| Crystal | Case | Theory | Remark | Result |
|---|---|---|---|---|
| am-InGaZnO4 | O atom (bonded to 2 Ga and 1 Zn; 3.91 Å from the defect) at interstitial H (charge -1; as a hydroxyl; nearest metals Ga at 2.5 Å, In at 2.7 Å, In at 2.9 Å, In at 2.9 Å and Zn at 3.0 Å) | DFT-r2SCAN | not checked against measurements; a learned potential made the glass; it may ionize in a larger cell; metals trap two of the electrons, and in HSE06 such forms are almost never as stable as charge +1; includes a lasting rearrangement of the glass; without the cell's charged background, about 0.2 eV higher per unit of positive charge; with the core hole its sign may differ | initial-state O 1s binding-energy shift (relative to its element's mean in the defect-free film) 0.38 eV; initial-state O 1s binding-energy shift (relative to the same atom without the defect) -0.02 eV |
| AlN | vanadium substitutional on Al, charge +2, no free-carrier scattering, 1e20 defects/cm³ | PBEsol (partly with r2SCAN force constants) + T-matrix and Boltzmann transport | the same calculation in r2SCAN missed its lab check on dopants that give free carriers; the defect's scattering is probably a little low | mean phonon-defect scattering rate (2 THz) 0.34 ns⁻¹; mean phonon-defect scattering rate (3 THz) 1.8 ns⁻¹; mean phonon-defect scattering rate (4 THz) 6.3 ns⁻¹; mean phonon-defect scattering rate (6 THz) 50 ns⁻¹; mean phonon-defect scattering rate (8 THz) 69 ns⁻¹; mean phonon-defect scattering rate (12 THz) 130 ns⁻¹ |